Compound	Symmetry	Method	ΔHf [eV/atom]
Y3B	Pmma, No. 51	DFT-r2SCAN	-0.21
Ir2BaO5	Imma, No. 74	r2SCANh	-1.44
Pd4Nb3C3	P4/nmm, No. 129	DFT-r2SCAN	-0.36
Si3O6Br	C2/m, No. 12	DFT-r2SCAN	-2.69
Pd3Cu2Te4	P4mm, No. 99	r2SCAN+rVV10	-0.19
Tc3HfCu3CaO12	P21/m, No. 11	r2SCAN+U	-1.98
Ta2Zr3Nd	Pmm2, No. 25	DFT-r2SCAN	0.07
NiCuF8	Imm2, No. 44	DFT-r2SCAN	-1.37
MoCs2OCl5	Cmcm, No. 63	r2SCAN+U+rVV10	-1.82
Hf2PdO6	Pca21, No. 29	DFT-r2SCAN	-2.65
BaBeC2O6	I-42d, No. 122	DFT-HSE06	-2.16
Cr3V2Si	P-1, No. 2	DFT-r2SCAN	-0.21